First-principles data

Task: estimate the DD-RSH-CAM result for the Gd(In) defect in In3AlAs4 in P-43m (chemically ordered alloy).
Answer: only stable charge state 0.00 e

Q: What does DD-r2SCAN give for the P(Ga) defect in gallium monophosphide (N↑ − N↓ equivalent to 0 μB at q = 0 and 1 μB at q = -1) (remark: such barriers missed their lab check, and real ones can be far lower)?
A: The nonradiative electron capture barrier in the Marcus approximation, charge state 0 before capture is 0.01 eV.

Task: estimate the r2SCAN+rVV10 result for Pca2₁ ZrO2 with 12.5% Sc on cation sites, compensated by vacancies on 3.12% of O sites (biaxially strained (0%) (111) film, one Zr28Sc4O62 special quasi-random supercell, monodomain state, direction 1 the long axis and direction 3 the polar axis, with P measured from fluorite) (remark: not checked against measurements; the polar phase is strongly distorted).
Answer: e31 piezoelectric coefficient 1.41 C m⁻², e32 piezoelectric coefficient -1.65 C m⁻², e15 piezoelectric coefficient 0.09 C m⁻² and e24 piezoelectric coefficient 0.90 C m⁻²

Q: What does HSE06-D3(BJ)//r2SCAN+rVV10 give for the ligand transfer O* + TiF4 → O-TiF3* + F*, which hands F to a top Al atom (originally bonded to 3 O) on bare amorphous Al2O3 (1.11 nm² cell) (remark: not checked against measurements; one patch of a glass that a learned potential made)?
A: The adsorption energy before reaction (negative if bound) is -2.65 eV.

Task: estimate the PBEsol result for Ruddlesden-Popper Sr5Ti4O13 with 1 Al for Ti and 1 Nb for Ti in 2 formula units (lowest arrangement found, stress-free, space group C2, the ideal Ruddlesden-Popper cell's axes a ≤ b) (remark: the same calculation in r2SCAN+rVV10 missed its lab check).
Answer: soft-mode wavenumber along a 44 cm-1, frequency of the b-polarised soft phonon 56 cm-1, ω_soft (E ∥ c) 164 cm-1, ratio of the soft-mode dielectric strength to the ionic permittivity along a 0.14, fractional soft-mode contribution to ε_ion along b 0.17 and relative weight of the soft mode in the phonon part of the permittivity (E ∥ c) 0.26

Task: estimate the PBEsol ΔSCF on r2SCAN+rVV10 geometries result for a surface Ge atom (bonded to 3 Ge, and to C of the adsorbate; 0.4 Å below the adsorbate-free surface's top heavy atom; one of 2 alike) beside the adsorbed product of the step AlMe2* → AlMe* + Me* (earlier: AlMe3 monomer dissociates at its bond to Me) on pristine p(2×2)-reconstructed Ge(100) with buckled dimers (surface concentration Γ = 0.78 nm⁻²) (remark: its lab check passed, but had no case like this; a 3p hole stands in for the 3d one; the product may have lower forms).
Answer: binding energy Eb of the germanium 3d5/2 level with respect to the vacuum level of the surface without adsorbates (calibrated to one measured line) 33.82 eV and Ge 3d5/2 binding energy shift relative to the substrate peak 0.00 eV

Task: estimate the HISS result for the B(Si)–C(Si) pair in beta-trisilicon tetranitride (overall spin moment 2 μB when the defect charge is +1, 1 μB when it is 0, metastable arrangement when it is 0) (remark: such values missed their lab check).
Answer: Eem^vert (e⁻ capture, initial q = +1) 4.11 eV, vertical absorption energy for exciting an electron from the defect at charge 0 to the conduction band 6.41 eV, vertical transition energy for radiative hole capture, initial charge state 0 0.21 eV and optical ionization energy (vertical) for hole detrapping from charge +1 2.52 eV

Q: What does rev-vdW-DF2 give for the reaction Ru(dmpd)2* → Ru(CH3C(CH2)CHC(CH2)CH2)(dmpd)* + H* on Ru(10-15) precovered with 1.2 dmpd per nm² (1.69 nm² cell, dmpd: 2,4-dimethylpentadienyl)?
A: The carbon-hydrogen distance in the activated complex (bond being broken) is 1.51 angstrom, the transition-state imaginary-mode wavenumber with immobile slab atoms, sign dropped is 646 cm-1, the net atomic Bader charges summed over the adsorbate in the transition state is -1.04 e and the ZPE correction to Ea,fwd is -0.14 eV.

Task: estimate the optB88-vdW//rev-vdW-DF2 result for CH3CH2C adsorbed on Al-terminated D023-ZrAl3(110) (remark: the same calculation in rev-vdW-DF2 missed its lab check).
Answer: formation energy relative to CH4(g) and H2(g) 2.39 eV

Q: What does r2SCAN+rVV10 give for a (001)-oriented LaNiO3/P4mm-KNbO3/LaNiO3 heterostructure with LaO-terminated electrodes under short-circuit boundary conditions (17 cation planes thick, ending in NbO2, cubic perovskite LaNiO3 strained to fit the film, started as one domain, polarity named as it started, at the interface that the polarization points away from) (remark: not checked against measurements; the film split into two opposed domains, so its polarization and field are only means)?
A: The surface density of contacts between the film's Nb and the electrode's La is 25.4 per nm², the min. contact length (film Nb to electrode La) is 3.61 angstrom, the mean contact distance between the film's niobium and the electrode's lanthanum atoms is 3.61 angstrom, the surface density of contacts between the film's K and the electrode's La is 6.3 per nm², the min. contact length (film K to electrode La) is 4.26 angstrom and the mean contact distance between the film's potassium and the electrode's lanthanum atoms is 4.26 angstrom.

Task: estimate the r2SCAN on HSE06 geometries result for the Ge(Al)–Si(Al) pair in aluminium nitride (charge -1, spin 1/2, about Cs symmetry, nucleus: Al with 4 N at 1.87 to 1.90 Å, 5.12 Å from the atom with the most spin, mean of 2 alike) (remark: this charge is never the stable one).
Answer: ²⁷Al quadrupolar coupling constant 2.10 MHz and ∫(ρ↑ − ρ↓) dV over the atom's Voronoi cell 0.006 electrons

Q: What does ωB97M-V/SMD//B3LYP-D4 give for the intermediate in the aqueous cleavage of the Hf-O bond of Hf(OH)3-OHf(OH)3 (a cluster model of HfO2) by NH2OH (by its O) (3 further explicit waters, etchant at 1 mol/L, a path on which the metal first binds the new group; at this point: with the bond whole and a new group other than water on the metal)?
A: The Wiberg bond index of the Hf–O bond to the leaving group is 0.47, the IAO charge on the central Hf atom is 1.71 e and the IAO charge on the leaving O is -0.83 e.

Q: What does HSE06 give for N on O's site next to Ti on Mg's site in MgO in Fm-3m (charge 0, spin 1/2, about C4v symmetry, nucleus: N with 1 Ti at 1.89 Å and 5 Mg at 2.12 to 2.16 Å, part of the defect, 1.89 Å from the atom with the most spin)?
A: The p contribution to the site's PAW-sphere spin magnetisation is -0.027 electrons.

Q: What does r2SCAN+rVV10 give for the band of the C-C stretch of CH bonded to two C and Hf (the higher in wavenumber of 2 such; 2 modes per cell) at the reacting site after the step O-Hf(C5H5)(NMe2)(OH)* + H2O → O-Hf(C5H5)(OH)2* + HNMe2 (earlier: HfCp(NMe2)3 binds at O-H and loses NMe2 as HNMe2, then H2O replaces the grafted group's NMe2 with OH, releasing HNMe2) on α-cristobalite SiO2(101) slab bearing 4.9 single silanols (≡Si-OH) per square nanometer of surface (in-plane cell area of 1.6 nm²) (remark: not checked against measurements; the product may have lower forms)?
A: The surface-normal component of the infrared intensity per cell is 0.0 km/mol.

Q: What does r2SCAN with a full core hole give for an O atom (of a hydroxyl; neighbours In at 2.13 Å (which has 6 O), Ga at 2.20 Å (5 O), In at 2.25 Å (6 O); H at 0.974 Å; 0.97 Å from the defect) at interstitial H (charge +1; as a hydroxyl; nearest metals Ga at 2.2 Å, In at 2.6 Å, In at 2.6 Å, In at 2.7 Å and In at 2.7 Å) in amorphous In-Ga-O with In:Ga = 3:1 (1 eV broadening, energies calibrated against the measured ZnO peak) (remark: such values missed their lab check; a learned potential made the glass)?
A: The X-ray absorption peak energy Ep (O K edge, 5th of 5 peaks) is 544.8 eV.

Task: estimate the r2SCAN result for the 12 O atoms (those within 4 Å of the defect) at interstitial H (charge -1; as H on metal; nearest metals Zn at 1.7 Å, In at 1.8 Å, In at 2.8 Å, In at 2.8 Å and Ga at 3.4 Å) in amorphous In-Ga-Zn oxide (In:Ga:Zn = 3:1:2) (remark: not checked against measurements; a learned potential made the glass; usually not the lowest form at this charge; without the cell's charged background, about 0.2 eV higher per unit of positive charge).
Answer: average initial-state O 1s core-level binding energy shift relative to the same atoms in the defect-free structure -0.09 eV

Q: What does harmonic transition-state theory on optB88-vdW//rev-vdW-DF2 give for the reaction H2O* + F* → HF* + OH* on Al/Cu-terminated η2-CuAl(001) (axes b < c < a) (remark: the same calculation in rev-vdW-DF2 missed its lab check on barriers; a lower minimum lies just before the saddle)?
A: The base-10 logarithm of the per-site forward rate constant in s⁻¹ at 200 °C and unit coverages is 2.7, the base-10 logarithm of the per-site forward rate constant in s⁻¹ at 300 °C and unit coverages is 4.7 and the base-10 logarithm of the per-site forward rate constant in s⁻¹ at 400 °C and unit coverages is 6.1.

Q: What does optB86b-vdW on r2SCAN geometries give for the Pt(V) defect in vanadium(III) nitride in P-6m2 (rich limits from the elemental reference phases or the onset of spontaneous vacancy formation, neglecting secondary compound phases) (remark: not checked against measurements)?
A: The solution energy of Pt under V-rich conditions, relative to bulk Pt is 6.10 eV and the solution energy of Pt under N-rich conditions, relative to bulk Pt is 3.36 eV.

Task: estimate the HSE06 result for interstitial C in MgZn3Se4 in P-43m (an ordered alloy, with the pure elements as reservoirs) (remark: a lower state may be missing; not checked against measurements).
Answer: formation energy ΔEf with the Fermi level at the center of the bandgap 5.56 eV, q minimizing the formation energy E_f(q) at EF = Eg/2 above the VBM 1 e, charge-state +2 formation energy (EF at the VB maximum) 3.75 eV, charge-state +1 formation energy (EF at the VB maximum) 4.25 eV, charge-state 0 formation energy (EF at the VB maximum) 5.61 eV and charge-state -1 formation energy (EF at the VB maximum) 7.62 eV

Q: What does HSE06 give for the Cd(Ga)–Sn(Ga) pair in gallium mononitride (charge +1, spin 1/2, about Cs symmetry, nucleus: N with 3 Ga at 1.95 Å and 1 Cd at 2.25 Å, with the most spin)?
A: The p contribution to the site's PAW-sphere spin magnetisation is 0.386 electrons.

Q: What does RPBE on r2SCAN geometries give for the In(C) defect in molybdenum monocarbide in P-6m2 (remark: not checked against measurements)?
A: The In impurity formation energy, referenced to bulk In and diamond is 9.20 eV.

Task: estimate the r2SCAN result for an O atom (bonded to 1 In, 2 Ga and 1 Zn at 1.84 to 2.40 Å) in amorphous indium gallium zinc oxide with an atomic ratio of In:Ga:Zn = 1:3:6 (quenched structure 8, no defects) (remark: such values missed their lab check; a learned potential made the glass; the sign means little, as η is near 1).
Answer: ¹⁷O quadrupolar coupling constant C_Q -4.02 MHz and η (EFG) 0.98

Task: estimate the r2SCAN+rVV10 result for the etch step (*NH)2(*O)Si(OH) + HF(g) → (*NH)2SiF(OH) + *OH (HF breaking the Si-O back bond) on amorphous Si2N2O with 1.7 NH2, 3.4 OH and 3.4 NH per nm² (at the Si that starts bonded to O at 1.62, O at 1.66, N at 1.70 and N at 1.73 Å, whose 1.66 Å bond breaks, 1.18 nm² cell) (remark: not checked against measurements; one patch of a glass that a learned potential made; one site of one small amorphous model; the surface is metastable, as it has a lower form).
Answer: reactant adsorption energy (negative if bound) -0.93 eV

Task: estimate the ωB97M-V//ωB97X-D3(BJ) result for the ligand-exchange pathway from YCl3 + Zn(C2H5)2 to Y(C2H5)Cl2 + Zn(C2H5)Cl in the gas phase (remark: not checked against measurements).
Answer: ΔH of reaction at 298 K 60.9 kJ mol⁻¹, free enthalpy of reaction ΔrG at 100 °C and 1 bar 58.1 kJ mol⁻¹, free enthalpy of reaction ΔrG at 200 °C and 1 bar 57.1 kJ mol⁻¹, free enthalpy of reaction ΔrG at 300 °C and 1 bar 56.1 kJ mol⁻¹ and free enthalpy of reaction ΔrG at 400 °C and 1 bar 55.1 kJ mol⁻¹